First-principles data

| Compound | Case | Functional | Remark | Impurity segregation energy at its preferred segregation site, relative to its preferred site in bulk iridium (negative if bound) [eV] |
|---|---|---|---|---|
| Zn at the Σ3(111)[1-10] symmetric tilt CTB of fcc Ir | 1.3 solute atoms per nm² | DFT-PBEsol | the same calculation in r2SCAN missed its lab check | -0.21 |